ordered Hf₀.₅Ti₀.₅O₂ in P2₁2₁2 was studied in PBE, where its calculated widest gap near the Fermi level equals 2.658 eV and its calculated gap between filled and empty levels equals 2.658 eV. Experiment gives Hf0.5Ti0.5O2 (orthorhombic, Pbcn) an optical gap of 3.42 eV (film, annealed, indirect allowed transition, XPS Hf:Ti 0.38:0.62, optical absorption).